PET-OMat-S (machine-learned potential) predicts that Ti2TaMoRu4 (space group P4/mmm) has a bulk modulus of 221 GPa.
PBEsol predicts that a 2D form of GaIn₅Te₆ has a mean distance to the nearest neighbour of 2.730 Å, a height between the outermost atoms of 5.445 Å, a lattice constant a of 7.356 Å and a mean distance from the Te site to its 3 nearest neighbours of 2.809 Å.
PBE gives a 2D form of Al₂BN₃ (isotropic in-plane strain of -2%) an ionization energy of 5.30 eV.
LDA gives spinel CdS₄Y₂ (under biaxial strain of +1.5% in the (001) plane) a volume of 24.2 Å³/atom.
PBE predicts that Al₂NbO₁₂Pb₄Ta (space group I4/mmm, no. 139) (in the unit cell of Ba₄Al₂TaNbO₁₂) has an elastic constant C44 of 91.22 GPa.
optB88-vdW predicts that AgLi₅O₂S (space group P4/mmm, no. 123) (ε_[100] = +1.5%, uniaxial) has a calculated band gap of 2.39 eV.
PBEsol gives MgSe₃Zn₂ (space group Imm2, no. 44) a density of 4.587 g/cm³, a mean distance to the nearest neighbour of 2.462 Å, a lattice constant a of 4.048 Å, a lattice constant b of 12.18 Å, a lattice constant c of 5.756 Å and a mean distance from the Se site to its 4 nearest neighbours of 2.487 Å.
MACE-MPA-0 (machine-learned potential) gives Al₄CoCuO₈ (space group F-43m, no. 216) a volume of 9.8 Å³/atom.